Computed values

r²SCAN gives the (101) surface of Mo2P [Pnma] a γ<sub>surf</sub> of 1.93 J/m2.
r²SCAN+rVV10 predicts that the (010) RbSiF<sub>5</sub> surface [Cm] has a γ<sub>surf</sub> of 0.23 J/m2.
r²SCAN predicts that the (11-20) ScZr<sub>3</sub>Fe<sub>2</sub>Al<sub>6</sub> surface [R3m] has a γ<sub>surf</sub> of 1.86 J/m2.
PBEsol predicts that the (01-18) Hf<sub>2</sub>Zr<sub>5</sub>B<sub>4</sub>N<sub>4</sub> surface [R-3m] has a γ<sub>surf</sub> of 2.62 J/m2.
r²SCAN gives the (112) surface of VWNi2B2 [Pmn21] (no spin) a γ<sub>surf</sub> of 3.24 J/m2.
r²SCAN+rVV10 predicts that the (0001) TlNdS<sub>2</sub> surface [R-3m] has a γ<sub>surf</sub> of 0.32 J/m2.
r²SCAN predicts that the (001) surface of Pt8Cu4Pb [I4/mmm] has a γ<sub>surf</sub> of 1.43 J/m2.
r²SCAN+rVV10 predicts that the (100) Ra<sub>2</sub>InSb<sub>2</sub>F surface [P4<sub>2</sub>/mcm] (remark: may be polar) has a γ<sub>surf</sub> of 0.70 J/m2.
r²SCAN predicts that the (301) Ba<sub>16</sub>Ga<sub>6</sub>O surface [C2] has a γ<sub>surf</sub> of 0.36 J/m2.
r²SCAN gives the (01-12) V<sub>2</sub>W surface [P-3m1] a γ<sub>surf</sub> of 3.17 J/m2.
r²SCAN+rVV10 predicts that the (02-21) tungsten hexaazide surface [P-3] (remark: perhaps lowered by a distortion) has a γ<sub>surf</sub> of 0.13 J/m2.
r²SCAN+U gives the (0001) Ni<sub>2</sub>AlTaO<sub>6</sub> surface [R3] (remark: may be polar) a γ<sub>surf</sub> of 1.17 J/m2.
r²SCAN predicts that the (010) AgBi<sub>2</sub>SbO<sub>4</sub>(TeO<sub>3</sub>)<sub>2</sub> surface [P-1] has a γ<sub>surf</sub> of 0.35 J/m2.
PBEsol gives the (11-21) La<sub>3</sub>Mg<sub>3</sub>Ni<sub>2</sub>Ag surface [P-62m] (spin-restricted) a γ<sub>surf</sub> of 0.94 J/m2.
r²SCAN+U predicts that the (110) Mg<sub>3</sub>NiV<sub>4</sub>P<sub>16</sub>O<sub>48</sub> surface [P2] (remark: may be polar) has a γ<sub>surf</sub> of 0.87 J/m2.
r²SCAN predicts that the (01-12) surface of Ni2ZnGe3 [R3m] (no spin) has a γ<sub>surf</sub> of 1.01 J/m2.
r²SCAN+rVV10 predicts that the (10-12) B<sub>2</sub>AsP surface [P3m1] (remark: may be polar) has a γ<sub>surf</sub> of 2.09 J/m2.
r²SCAN+rVV10 gives the (101) Sb<sub>3</sub>AsS<sub>4</sub>Br<sub>4</sub> surface [P1] a γ<sub>surf</sub> of 0.20 J/m2.
r²SCAN predicts that the (0001) Sc<sub>2</sub>Au<sub>2</sub>B<sub>3</sub> surface [P-3m1] has a γ<sub>surf</sub> of 0.94 J/m2.
r²SCAN gives the (10-12) surface of NaYPt6Au2B2 [P6/mmm] a γ<sub>surf</sub> of 1.42 J/m2.
r²SCAN predicts that the (100) Pb<sub>15</sub>PdS<sub>32</sub> surface [I4] has a γ<sub>surf</sub> of 0.39 J/m2.
r²SCAN predicts that the (104) cuprous sulfide surface [P4<sub>3</sub>2<sub>1</sub>2] has a γ<sub>surf</sub> of 0.48 J/m2.
r²SCAN+U predicts that the (10-14) NiAlCrGeO<sub>6</sub> surface [R3] (remark: may be polar) has a γ<sub>surf</sub> of 1.67 J/m2.
r²SCAN gives the (11-20) MgZnAl<sub>2</sub>O<sub>5</sub> surface [P3m1] a γ<sub>surf</sub> of 2.15 J/m2.
r²SCAN predicts that the (010) Na<sub>8</sub>GaAl<sub>4</sub>HSi<sub>6</sub>BO<sub>26</sub>F surface [P1] (remark: may be polar) has a γ<sub>surf</sub> of 1.33 J/m2.
r²SCAN+rVV10 gives the (001) Cs<sub>3</sub>RbPtTe surface [Pmc2<sub>1</sub>] a γ<sub>surf</sub> of 0.28 J/m2.
r²SCAN predicts that the (01-15) LiAl<sub>2</sub>TaO<sub>6</sub> surface [R3] has a γ<sub>surf</sub> of 1.67 J/m2.
r²SCAN gives the (1-10) MnGa<sub>3</sub>Nb<sub>11</sub>WO<sub>36</sub> surface [P1] a γ<sub>surf</sub> of 0.70 J/m2.
r²SCAN gives the (001) silver hydrogen fluoride surface [P4/mbm] (remark: may be polar) a γ<sub>surf</sub> of 1.09 J/m2.
r²SCAN predicts that the (221) Mo<sub>2</sub>MnSi<sub>2</sub> surface [P4/mbm] has a γ<sub>surf</sub> of 2.07 J/m2.
r²SCAN gives the (111) Ca<sub>3</sub>Zr<sub>5</sub>O<sub>13</sub> surface [P-1] a γ<sub>surf</sub> of 1.15 J/m2.
r²SCAN predicts that the (01-12) SrHf(BO<sub>3</sub>)<sub>2</sub> surface [R-3] has a γ<sub>surf</sub> of 0.78 J/m2.